First-principles data

[B2GP-PLYP-D3(BJ)//ωB97X-D3(BJ)] the gas-phase dissociative electron attachment e⁻ + SiCpCl3 → SiCpCl2⁻ + Cl (remark: not checked against measurements): reaction threshold energy from thermochemistry at 0 K = 2.11 eV
[r²SCAN] Ir (Fm-3m), in shear on (110) along [1-10], other stresses relaxed (remark: past the first instability in r2SCAN): true shear stress at a shear strain of 31.5% = 30.9 GPa
[HSE06 (relaxed in HSE06)] a-InGaZnO (In:Ga:Zn = 1:3:2) with one O atom replaced by Cl, at an O site originally bonded to Ga at 1.84 Å, Zn at 1.98 Å, Ga at 2.01 Å, Zn at 2.16 Å (remark: a learned potential made the glass; not checked against measurements; one site in one model; a lower form of another sort isn't counted): reaction energy for filling the oxygen vacancy with ½Cl2 (charge state 0 → +1, Fermi level at the CBM, negative if favorable) = -0.55 eV, reaction energy for filling the oxygen vacancy with ½Cl2 (charge state +2 → +1, Fermi level at the CBM, negative if favorable) = -0.77 eV
[r²SCAN] Si (Fd-3m), in compression along [100], other stresses relaxed (remark: on a k-mesh that may miss the band edges): calculated E_g under 22% compression = 0.00 eV, calculated E_g under 24% compression = 0.00 eV, calculated E_g under 26% compression = 0.00 eV
[r2SCAN+rVV10] a 3-atom Re cluster on monolayer WSe2, lowest flat-lying form (remark: the flat form may be barely stable, or a saddle): shortest Re-Re distance in the cluster = 2.27 angstrom, d_min to surface Se = 2.49 angstrom, Q_Bader of the cluster = 0.43 e, total Hirshfeld spin moment of the cluster = 4.3 μ_B, metal–support adhesion energy of the whole cluster, with the free cluster held in its adsorbed shape (positive if bound) = 2.49 eV
[DLPNO-CCSD(T)/CBS//B3LYP-D4 plus ωB97M-V/SMD solvation] Si–H oxidation in SiH2(GeH3)–H (SiGe cluster model) by H2O2(aq), 3 further explicit waters, etchant at 1 mol/L, multistep oxidation (remark: this method missed its lab check; in ωB97M-V/SMD it lies below a neighboring minimum, so is no barrier from that side): Gibbs free energy of the first transition state (Si-O bond formation and 2 H transfers) relative to the separated reactants at 25 °C = 116.6 kJ/mol
[LAK on r2SCAN geometries] InGaZnO4 (amorphous), In atom (neighbours O at 2.07, 2.10, 2.11, 2.19 and 2.61 Å; H at 2.21 Å; nearest metal Ga at 3.21 Å; 2.21 Å from the defect) at interstitial H (charge 0; as H on metal; nearest metals Zn at 1.7 Å, In at 2.2 Å, Ga at 2.7 Å, Ga at 3.1 Å and Ga at 3.2 Å) (remark: a learned potential made the glass; the structure isn't a minimum in HSE06; this form is never the stable one in HSE06): integrated s spin density within the atom's PAW sphere = -0.004 electrons, on-site p spin magnetisation within the PAW radius = 0.004 electrons, d-orbital spin population in the atom's PAW sphere = 0.012 electrons
[r²SCAN] Σ51 (551)[1-10] symmetric tilt grain boundary in rock-salt ZrN: site-to-nucleus distance of the largest interstitial site = 2.19 angstrom
[PBEsol] Ag (Fm-3m), Li_{Ag} defect (remark: this method missed its lab check): ΔE^f (hydrostatic, ΔV/V_0 = -1.5%) = -26 meV, ΔE^f (hydrostatic, ΔV/V_0 = +1.5%) = 21 meV, ΔE_f at -2% biaxial strain in the (111) plane = -50 meV, ΔE_f at +2% biaxial strain in the (111) plane = 26 meV, strain-induced shift in formation energy, uniaxial stress along [100], ε = -1% = -3 meV, strain-induced shift in formation energy, uniaxial stress along [100], ε = +1% = 2 meV
[r2SCAN-D4/SMD//B3LYP-D4] hydrolytic Si–O bond scission by H3O⁺ in aqueous acid for silicon oxynitride modeled as the Si(NHSiH3)2(OH)-OSiH3 cluster, 3 further explicit waters, etchant at 1 mol/L, associative path (remark: this method missed its lab check; the change with temperature is unreliable): log10 of the Eyring rate constant per bond (s⁻¹) at 80 °C and 1 M etchant = 2.3, log10 of the Eyring rate constant per bond (s⁻¹) at 160 °C and 1 M etchant = 2.1
[r2SCAN+rVV10] HCOOH adsorption on clean Ia-3 Y2O3(111), coverage 0.52 per nm², intact (remark: at best metastable, as a reacted form is lower in r2SCAN+rVV10): adsorption energy (negative if bound) = -1.64 eV
[ωB97M-V/SMD//B3LYP-D4] Ge–Ge oxidation by Cl2(aq) in the GeH2(GeH3)-GeH3 cluster model of Ge, 3 further explicit waters, etchant at 1 mol/L, one-step oxidation (remark: this method missed its lab check; ωB97M-V's barriers for Ge and SiGe are far above those from measured etch rates): ΔG‡ at 25 °C (maximum rise in G from the reactants or any prior minimum) = 103.6 kJ/mol, log10 of the Eyring rate constant per bond (s⁻¹) at 25 °C and 1 M etchant = -5.3, log_10 of the per-bond second-order Eyring rate constant (M⁻¹ s⁻¹) at 25 °C in the dilute limit = -5.3